Calculated properties

According to r2SCAN+rVV10, a freestanding (101)-oriented ZrO2 thin film 12 cation layers thick, cut from the ferroelectric orthorhombic Pca2_1 phase (polar axis [001], adsorbed species: OH⁻ (positive face) and H⁺ (negative face), 1 each per 37 Å²) (remark: not checked against measurements) has a layer-resolved ECoN, cation layer 1 from the positive (P+) polar surface of 5.2, a layer-resolved ECoN, cation layer 2 from the positive (P+) polar surface of 6.7, a layer-resolved ECoN, cation layer 3 from the positive (P+) polar surface of 6.8, a layer-resolved ECoN, cation layer 4 from the positive (P+) polar surface of 6.7, a layer-resolved ECoN, cation layer 5 from the positive (P+) polar surface of 6.8 and a layer-resolved ECoN, cation layer 6 from the positive (P+) polar surface of 6.8.

At the r2SCAN+rVV10 level, a freestanding (111)-oriented Hf0.5Zr0.5O2 thin film 5 cation layers thick, cut from the ferroelectric orthorhombic Pca2_1 phase (polar along c, Hf and Zr ordered in alternate layers, after adsorption of 4 H2O on each face of the 45 Å² cell) (remark: not checked against measurements) shows a layer-resolved ECoN, cation layer 1 from the positive (P+) polar surface of 6.4, a layer-resolved ECoN, cation layer 2 from the positive (P+) polar surface of 6.5, a layer-resolved ECoN, cation layer 3 from the positive (P+) polar surface of 6.6, a layer-resolved ECoN, cation layer 4 from the positive (P+) polar surface of 6.6 and a layer-resolved ECoN, cation layer 5 from the positive (P+) polar surface of 6.6.

According to r2SCAN+rVV10, a freestanding (010)-oriented monoclinic HfO2 (P21/c) thin film with a thickness of 6 cation layers (+3% equibiaxial strain, adsorbate-free) (remark: not checked against measurements) has an effective co-ordination number of cation layer 1, counting inwards from each face and averaging the two of 5.2, an effective co-ordination number of cation layer 2, counting inwards from each face and averaging the two of 6.5 and an effective co-ordination number of cation layer 3, counting inwards from each face and averaging the two of 6.5.